DFT results

r2SCAN+rVV10 gives OsOF3 (Cmcm, orthorhombic) a Vzz(Os) of -22.7 ×10²¹ V/m², an EFG asymmetry parameter η at the Os site of 0.21, an unsigned quadrupole coupling constant (QCC) of Os of 472 MHz and a maximum osmium nuclear quadrupole resonance (NQR) frequency of 238 MHz.
r2SCAN meta-GGA gives RuIrGa2 (P4/mmm, tetragonal) a Vzz(Ir) of 10.1 ×10²¹ V/m² and an EFG asymmetry parameter η at the Ir site of 0.00.